## La2MnZnAs2Se2 [P-4m2]
TM results
remark: not the ground state
density of electronic states g(E) within roughly 0.4 eV on either side of the Fermi level: 0.617 states/eV per atom
largest on-site spin moment: 3.347 Bohr magnetons

## CoPt$_2$Pd$_2$ [I4/mmm], pressurized to 10 GPa
GGA-PBEsol results
cell length a: 2.673 Å
c lattice constant: 18.83 Å
calculated density: 16.34 g/cc
avg. NN distance r$_{NN}$: 2.608 Å
min. Co–1NN distance: 2.565 Å
first-shell Co bond distance (max.): 2.673 Å

## Ni9ZnSb2 [P4/mmm]
r2SCAN+SOC results
net spin moment: 0.08 μB/atom

## UPt [Cmcm]
GGA-PBEsol results
density of electronic states g(E) within roughly 0.2 eV on either side of the Fermi level: 2.192 states/eV per atom
mean Fermi velocity ⟨v$_F$⟩: 1.323 10⁵ m/s
spin polarization near the Fermi level: 42.40 %

## Sr$_2$AgBi [Pm$\bar{3}$m]
r²SCAN results
formation energy per atom: -0.65 eV per atom

## Pb2HgSe2Te [Cm]
optPBE-vdW results
atomic volume: 32.0 Å³/atom

## CaLaGaPb [Amm2]
vdW-DF3-opt1 results
formation energy per atom: -0.60 eV per atom

## CoIr$_5$Si$_3$ [I$\bar{4}$m2]
r²SCAN results
remark: doubtful: the run may have ended in a false, metastable or unconverged electronic or spin state; without LO-TO splitting
ω$_{max}$(Γ): 399 cm^-1

## Al6AsN5 [Cm]
SCAN results
calculated band gap: 1.65 eV

## Hf$_2$TiN [Cmmm], lattice parameters set to Hf$_2$ZrN values
HSE results
calculated band gap: 0.00 eV

## Co2Pt2PdNi [P4mm]
r²SCAN results
net spin moment: 1.00 μB/atom

## SiGe$_3$ [P3m1], -1.5% (0001) biaxial strain
r²SCAN results
E$_{strain}$: 6.880 meV atom⁻¹
average in-plane normal stress (+ tensile, − compressive): -3.043 GPa